Simulation summary

formula & case & method & remark & result \\
\hline
am-InGaZnO$_{4}$ & O atom (neighbours Ga at 1.81 Å (which has 4 O), Zn at 1.94 Å (4 O), Zn at 2.01 Å (3 O), Zn at 2.46 Å (5 O); 2.49 Å from the defect) at interstitial H (charge -1; as H on metal; nearest metals Zn at 1.7 Å, Zn at 1.8 Å, Ga at 3.0 Å, Ga at 3.0 Å and Zn at 3.2 Å) & HSE06 ΔSCF on r²SCAN geometries & not checked against measurements; a learned potential made the glass; usually not the lowest form at this charge; without the cell's charged background, about 0.2 eV higher per unit of positive charge & E$_{B}$(O 1s) − ⟨E$_{B}$(O 1s, defect-free film)⟩ -0.59 eV \\
amorphous In-Ga-Zn-O (In:Ga:Zn = 2:1:1) & O atom (bonded to 1 In and 2 Ga; 3.72 Å from the defect) at interstitial H (charge -1; as H on metal; nearest metals Zn at 1.7 Å, Zn at 1.8 Å, In at 2.1 Å, In at 3.1 Å and In at 3.3 Å) & r²SCAN & such values missed their lab check; a learned potential made the glass; usually not the lowest form at this charge & electric quadrupole coupling constant C_Q of the O-17 nucleus 4.26 MHz; η (EFG) 0.47 \\
aqueous reaction HF + H10OSi5 (SMILES O[SiH]1[SiH2][SiH2][SiH2][SiH2]1) → SiHF(OH)(SiH2SiH2SiH2SiH3) & 1 mol dm⁻³ in pure water, undissociated forms, no explicit solvent & r²SCAN-D4/SMD//B3LYP-D4 & checked against only a few measurements; the continuum hydrates HF too weakly & G(products) − G(reactants) at 25 °C -118.2 kJ/mol \\
isolated neutral Os–Os atom pair & lowest state found, head-on (180° c.m. scattering), c.m. energies & scalar-relativistic r²SCAN & not checked against measurements; lacks spin-orbit coupling, which matters here & distance of closest approach at 1 eV 1.721 Å; distance of closest approach at 3 eV 1.676 Å; distance of closest approach at 10 eV 1.572 Å; distance of closest approach at 30 eV 1.420 Å; distance of closest approach at 100 eV 1.207 Å \\